First-principles data

At the DD-PBE0 on r2SCAN geometries level, Mo_i in amorphous TiO$_{2}$ (ensemble mean over amorphous models, lowest-energy site in each) (remark: not checked against measurements; a learned potential made the glass) shows a trap level E$_{t}$ − E$_{v}$ (6+/5+) of 2.73 eV.
At the ωB97M-V//PBE0-D3(BJ) level, the gas-phase reaction SbH2(OMe) → SbH + MeOH (remark: not checked against measurements) shows a ΔH$_{rxn}$ at 298 K of 94.1 kJ/mol, a reaction free energy at 298 K and 1 bar of 52 kJ/mol, a reaction free energy at 500 K and 1 bar of 23 kJ/mol and a reaction free energy at 700 K and 1 bar of -5 kJ/mol.
At the DFT-PBEsol level, the band of the O-H stretch of hydrogen-bonded OH bonded to two Hf (one mode per cell) at the reacting site before the step Mo(CO)6 → Mo(CO)5* + CO on hydroxylated monoclinic HfO$_{2}$($\bar{1}$11) with terminal and bridging OH densities of 2.3 and 2.3 nm⁻² respectively (slab model with a cell area of 1.3 nm²) shows an average bond length for the stretching mode of 1.030 angstrom.
At the r2SCAN ΔSCF level, an In atom (neighbours O at 2.09, 2.10, 2.20, 2.20, 2.20 and 2.49 Å; nearest metal Ga at 3.12 Å) in low-density a-InGaZnO$_{4}$ model with ρ = 5.53 g·cm⁻³ (quenched structure 1, no defects) (remark: not checked against measurements; a learned potential made the glass) shows an In 3d core-level binding energy shift relative to the In average in the defect-free film of -0.13 eV.
According to rev-vdW-DF2, Mo$_{3}$Si(110)-Si surface carrying an atomic O adlayer (periodic surface cell of 1.35 square nanometres) (remark: not checked against measurements; lies above a mixture of thinner and denser layers in rev-vdW-DF2) has an adlayer formation energy per adsorbate at 3.0/nm², with gas-phase O$_{2}$ as the reference state of -3.21 eV, an adlayer formation energy per adsorbate at 5.9/nm², with gas-phase O$_{2}$ as the reference state of -3.24 eV and an adlayer formation energy per adsorbate at 8.9/nm², with gas-phase O$_{2}$ as the reference state of -3.23 eV.
At the HSE06 ΔSCF on r2SCAN+rVV10 geometries level, a Mo atom (in C8H25MoN4; bonded to 4 N, and to 2 O of the surface) of reacted Mo(NMe2)4 (turned into C8H25MoN4 (with H from the slab, on O)) on a-SiO$_{2}$ functionalized with OH at 4.1 groups/nm² (areal coverage of 0.69 per square nanometer) (remark: its lab check passed, but had no case like this; one small patch, and a learned potential made the glass; the surface is metastable, as it has a lower form; its calibration, in a metal, may not carry over; other products may be lower; less sure for a transition metal in a compound) shows a binding energy E$_{b}$ of the molybdenum 3d5/2 level with respect to the vacuum level of the surface without adsorbates (calibrated to one measured line) of 234.37 eV.
According to DFT-HSE06, nitrogen incorporated in place of oxygen in an amorphous oxide of In, Ga and Zn in the atomic ratio 1:1:2 (at the oxygen site bound to gallium at 1.80 and 1.88 Å and to zinc at 1.96 Å before defect formation) (remark: a learned potential made the glass; not checked against measurements, and a related check on crystals missed; one site in one model) has a ΔE for filling V_O with ½N$_{2}$ (q = 0 → -1, E$_{F}$ = E$_{CBM}$, negative if favorable) of -0.41 eV and a ΔE for filling V_O with ½N$_{2}$ (q = +2 → -1, E$_{F}$ = E$_{CBM}$, negative if favorable) of -0.53 eV.
According to harmonic transition-state theory on rev-vdW-DF2, the reaction Si3H8* + Cl* → SiH3SiH2SiH2* + HCl* on Sc/Si-terminated ScSi(010) (axes c < a < b) (remark: this method missed its lab check on barriers; the program warned about an electronic state; freeing the products takes more than this barrier; only an estimate, as no saddle converged; a reactant or product has no intact minimum) has a log10 of the forward rate constant in site⁻¹ s⁻¹ at 200 °C and unit coverages of -8.5, a log10 of the forward rate constant in site⁻¹ s⁻¹ at 300 °C and unit coverages of -4.4 and a log10 of the forward rate constant in site⁻¹ s⁻¹ at 400 °C and unit coverages of -1.6.
At the r2SCAN+rVV10 level, tetragonal (P4mm) PbTiO$_{3}$(001) sandwiched between short-circuited Pt(001) electrodes (21 cation planes thick, ending in TiO2, fcc Pt strained to fit the film, abrupt single-domain model) (remark: not checked against measurements) shows an out-of-plane electric field in the film (negative when opposite to the polarization) of -1.1 MV/cm.
According to r2SCAN + T-matrix and Boltzmann transport, Li in an interstitial position in cubic BAs (charge state +1, free-carrier scattering neglected, defect concentration 1 × 10²⁰ cm⁻³, T = 300 K, RTA) (remark: this method missed its lab check on dopants that give free carriers) has a phonon frequency at 50% thermal conductivity accumulation of 4.2 THz and a MFP below which phonons contribute 50% of the lattice thermal conductivity of 410 nm.
According to transition-state theory on r2SCAN+rVV10, tetraisopropoxohafnium adsorbed on a-WO$_{3}$ surface (4.1 OH nm⁻²) representing the native oxide of tungsten (1.46 nm² periodic slab model) (remark: not checked against measurements; one patch of a glass that a learned potential made) has an Arrhenius activation energy of molecular desorption at 250 °C of 2.32 eV, a log10(ν$_{des}$ / s⁻¹) for desorption of the intact molecule at 250 °C of 23.0, a log10 of the rate constant for non-dissociative desorption in s⁻¹ at 150 °C of -4.6, a log10 of the rate constant for non-dissociative desorption in s⁻¹ at 250 °C of 0.7, a log10 of the rate constant for non-dissociative desorption in s⁻¹ at 350 °C of 4.3 and a log10 of the rate constant for non-dissociative desorption in s⁻¹ at 450 °C of 6.8.
According to LAK with a full core hole on r2SCAN geometries, an O atom (neighbours Ga at 1.84 Å (which has 4 O), Zn at 1.94 Å (5 O), In at 2.33 Å (5 O), In at 2.36 Å (6 O)) in amorphous InGaZnO_x (In/Ga/Zn molar ratio 3/1/2) (quenched structure 2, no defects, broadening of 1 eV, energy axis shifted so the ZnO peak matches experiment) (remark: such values missed their lab check; a learned potential made the glass) has an oxygen K-edge XAS onset (0.25 Mb cross-section threshold) of 532.09 eV, a center of gravity of the O K-edge absorption from 528 to 548 eV of 538.59 eV, an E$_{peak}$ (O K-edge XAS, peak 1 of 4) of 533.8 eV, an E$_{peak}$ (O K-edge XAS, 2nd of 4 peaks) of 535.3 eV, an O K-edge XANES peak position (peak 3 of 4) of 538.8 eV and a 4th peak energy in O K-XANES (of 4 peaks) of 547.3 eV.
According to PBE0-D3(BJ), the gas-phase reaction Mg(OiPr)2 → Mg(OiPr) + OiPr (remark: not checked against measurements) has a ΔH$_{diss}$(298 K) of the bond of 369.9 kJ/mol and a ΔS of reaction at T = 298 K and p = 1 bar of 166 J/(mol K).
According to harmonic transition-state theory on optB88-vdW//rev-vdW-DF2, the reaction NH3* → NH2* + H* on Ru(0001) precovered with 1.3 chd per nm² (1.59 nm² cell, chd: 1,3-cyclohexadiene) (remark: the same calculation in rev-vdW-DF2 missed its lab check on clean surfaces' barriers; the search may have missed a lower arrangement of the layer; any barrier to entering the layer is left out) has a log₁₀ of the reaction probability per gas-surface collision at 300 °C, without blocking by the layer of -3.4.
At the r2SCAN+rVV10//rev-vdW-DF2 level, *CH$_{2}$OH → *HCHO + *H on CoSi$_{2}$(111) (Si-terminated) (remark: not checked against measurements) shows a Δ$_{r}$E for separately adsorbed species of -0.54 eV.
According to DFT-PBEsol, interstitial H in a stack of orthorhombic Hf0.5Zr0.5O2 between W(001) electrodes with 6.0 more O per nm² (at interface 1, within the outer electrode plane, coverage 7.5×10¹³ cm⁻²) (remark: one site in one model) has a Bader charge of the H atom of -0.41 e.
At the PBE0-D3(BJ)/SMD//B3LYP-D4 level, the aqueous cleavage of the Ge-O bond of Ge(GeH3)3-OH (a cluster model of germanium) by F⁻ (associative pathway, 3 additional explicit waters, etchant concentration 1 mol/L) (remark: this method missed its lab check; no saddle was found, so a constrained structure stands in for it) shows a free energy of the Ge–F bond-forming transition state TS1 relative to the isolated reactants at 25 °C of 67.2 kJ/mol.
At the r2SCAN-D4/SMD//B3LYP-D4 with no outer waters level, the aqueous speciation reaction [TaO(OH)$_{3}$(H$_{2}$O)$_{2}$] + H$_{2}$O$_{2}$ = [Ta(O$_{2}$)(OH)$_{3}$(H$_{2}$O)$_{2}$] + H$_{2}$O (ligand, in any protonation state: peroxide) (remark: not checked against measurements, and ωB97M-V/SMD's mean absolute error on binding constants is 8.1 log units) shows a decimal logarithm of the equilibrium constant K at 25 °C of 8.1.
According to DFT-PBEsol, the band of the Ge-H stretch of GeH bonded to three Ge (2 modes per cell) at the reacting site after the step Ge-H* + MoO2Cl2 → Ge-MoO2Cl* + HCl on 2×1-reconstructed (100) face of germanium with one hydrogen atom chemisorbed on every dimer atom (slab model with a cell area of 1.3 nm²) (remark: not checked against measurements; the product may have lower forms) has an I$_{IR}$ per cell (E ⊥ surface) of 18 km/mol.
According to transition-state theory on ωB97M-V//r2SCAN+rVV10, the reaction O-H* + HfCp2Me2 → O-Hf(C5H5)2Me* + CH4 (HfCp2Me2 = bis(cyclopentadienyl)dimethylhafnium) on amorphous TiO$_{2}$ with 4.1 OH per 100 Å² of surface (1.46 nm² periodic slab, gas held at 10 Pa) (remark: r2SCAN+rVV10 missed its lab check on sticking probabilities; one patch of a glass that a learned potential made) has an activation energy of the reaction from the adsorbed state, from the local Arrhenius slope at 250 °C of 0.40 eV, a log10[k(250 °C)/s⁻¹] for the adsorbed precursor state reacting of 7.9, a log10 of the backward rate constant (s⁻¹) at 250 °C of -12.4 and a log10 of the reactive sticking coefficient at 250 °C of -0.2.
At the RPBE level, AsH3 adsorbed on bare Co(0001) (coverage 1.19 per nm², intact) (remark: the same calculation in r2SCAN+rVV10 missed its lab check; at best metastable, as a reacted form is lower in r2SCAN+rVV10) shows an adsorption energy (negative if bound) of -0.43 eV.
According to scalar-relativistic r2SCAN, an isolated pair of neutral Cl and Au atoms (lowest electronic state found, the interaction energy over the bare nuclei's repulsion) (remark: not checked against measurements) has a Coulomb screening function at an internuclear distance of 0.7 Å of 0.0225, a Coulomb screening function at an internuclear distance of 0.8 Å of 0.0154, a Coulomb screening function at an internuclear distance of 0.9 Å of 0.0105, a Coulomb screening function at an internuclear distance of 1 Å of 0.00715, a Coulomb screening function at an internuclear distance of 1.1 Å of 0.00491 and a Coulomb screening function at an internuclear distance of 1.2 Å of 0.00336.
According to PBEsol on rescaled r2SCAN geometries, the W-C pair (W on Cu's site and interstitial C) in cubic Cu [Fm$\bar{3}$m] (108-atom host supercell) (remark: not checked against measurements) has a binding energy E$_{b}$ in the most energetically favorable arrangement identified (positive values indicate attraction) of 1.163 eV.
According to DFT-r2SCAN, substitutional Na on the Ta site in amorphous Ta$_{50}$C$_{25}$N$_{25}$ (site average) (remark: not checked against measurements; a learned potential made the glass; only 1 site gave a value; sites were chosen for an easy hop of the host's atom) has an E$_{bind}$ to an adjacent Ta vacancy (> 0 for attraction) of -0.24 eV, an E$_{m}$ into a neighbouring V_Ta of 0.48 eV and a vacancy-hop activation energy relative to Ta self-diffusion (migration barrier difference minus binding energy) of -1.04 eV.